Computed values

Au2LaSrSb2 (P-3m1) by GGA-PBEsol => ν (Hill average) 0.291, speed of sound (longitudinal, polycrystalline) 3.417 km s⁻¹, S-wave velocity of the polycrystalline material 1.855 km s⁻¹, Debye temperature Θ_D from the average sound velocity 206.0 K
antiperovskite Mg3NBi by GGA-PBEsol => ν (Hill average) 0.203, speed of sound (longitudinal, polycrystalline) 5.183 km s⁻¹, S-wave velocity of the polycrystalline material 3.165 km s⁻¹, Debye temperature Θ_D from the average sound velocity 405.3 K
InY2La (Pmm2) by GGA-PBEsol => ν (Hill average) 0.283, speed of sound (longitudinal, polycrystalline) 3.481 km s⁻¹, S-wave velocity of the polycrystalline material 1.914 km s⁻¹, Debye temperature Θ_D from the average sound velocity 206.3 K
ZnY2Sb (Amm2) by GGA-PBEsol => ν (Hill average) 0.250, speed of sound (longitudinal, polycrystalline) 4.624 km s⁻¹, S-wave velocity of the polycrystalline material 2.669 km s⁻¹, Debye temperature Θ_D from the average sound velocity 303.7 K
LiMoOsAl (F-43m) by GGA-PBEsol => ν (Hill average) 0.288, speed of sound (longitudinal, polycrystalline) 5.840 km s⁻¹, S-wave velocity of the polycrystalline material 3.186 km s⁻¹, Debye temperature Θ_D from the average sound velocity 443.3 K
Pt2CuIn (Cmmm) by GGA-PBEsol => ν (Hill average) 0.351, speed of sound (longitudinal, polycrystalline) 4.253 km s⁻¹, S-wave velocity of the polycrystalline material 2.040 km s⁻¹, Debye temperature Θ_D from the average sound velocity 275.2 K
ordered LaGe0.5Si0.5 (Amm2) by GGA-PBEsol => ν (Hill average) 0.258, speed of sound (longitudinal, polycrystalline) 4.455 km s⁻¹, S-wave velocity of the polycrystalline material 2.544 km s⁻¹, Debye temperature Θ_D from the average sound velocity 286.5 K
CsCl-type CsI (Pm-3m), P = 0.5 GPa by DFT-LDA => ν (Hill average) 0.259, speed of sound (longitudinal, polycrystalline) 2.579 km s⁻¹, S-wave velocity of the polycrystalline material 1.470 km s⁻¹, Debye temperature Θ_D from the average sound velocity 140.2 K; vs experimental value: CsI (CsCl structure, Pm-3m) at ambient pressure: longitudinal speed of sound 2.212 km/s (polycrystal, derived from elastic constants and density, VRH average), Debye temperature 126 K (298 K, from elastic constants); CsI (CsCl type, Pm-3m) at ambient pressure: transverse speed of sound 1.276 km/s (286 K, Hill average from single-crystal constants, ultrasonic pulse); CsI (cubic, Pm-3m) at ambient pressure: Poisson's ratio 0.27 (293 K, polycrystalline average calculated from single-crystal elastic data)
Nb3Au (Pm-3n) by GGA-PBEsol => ν (Hill average) 0.346, speed of sound (longitudinal, polycrystalline) 5.071 km s⁻¹, S-wave velocity of the polycrystalline material 2.462 km s⁻¹, Debye temperature Θ_D from the average sound velocity 318.6 K; vs experimental value: Debye temperature 280 K (A15, calorimetric)
half-Heusler CoTiAs by GGA-PBEsol => ν (Hill average) 0.271, speed of sound (longitudinal, polycrystalline) 6.602 km s⁻¹, S-wave velocity of the polycrystalline material 3.699 km s⁻¹, Debye temperature Θ_D from the average sound velocity 506.8 K
Cs2CdSnCl6 (Fm-3m) by BEEF-vdW => ν (Hill average) 0.300, speed of sound (longitudinal, polycrystalline) 3.409 km s⁻¹, S-wave velocity of the polycrystalline material 1.823 km s⁻¹, Debye temperature Θ_D from the average sound velocity 187.4 K
VAlBa2O6 (Fm-3m) by N12 => ν (Hill average) 0.232, speed of sound (longitudinal, polycrystalline) 7.087 km s⁻¹, S-wave velocity of the polycrystalline material 4.188 km s⁻¹, Debye temperature Θ_D from the average sound velocity 609.7 K
WYBaKO6 (F-43m) by GGA-PBEsol => ν (Hill average) 0.270, speed of sound (longitudinal, polycrystalline) 6.321 km s⁻¹, S-wave velocity of the polycrystalline material 3.549 km s⁻¹, Debye temperature Θ_D from the average sound velocity 484.0 K
Ir3CoBa2As4 (C222) by GGA-PBEsol (remark: doubtful: it relaxed to a cell whose proportions differ from the given one's by over 8%) => ν (Hill average) 0.289, speed of sound (longitudinal, polycrystalline) 3.818 km s⁻¹, S-wave velocity of the polycrystalline material 2.079 km s⁻¹, Debye temperature Θ_D from the average sound velocity 253.0 K
NbCoPb (F-43m) by DFT-LDA => ν (Hill average) 0.318, speed of sound (longitudinal, polycrystalline) 4.797 km s⁻¹, S-wave velocity of the polycrystalline material 2.478 km s⁻¹, Debye temperature Θ_D from the average sound velocity 317.9 K
TiHfB2 (Amm2) by GGA-PBEsol => ν (Hill average) 0.167, speed of sound (longitudinal, polycrystalline) 7.066 km s⁻¹, S-wave velocity of the polycrystalline material 4.466 km s⁻¹, Debye temperature Θ_D from the average sound velocity 646.8 K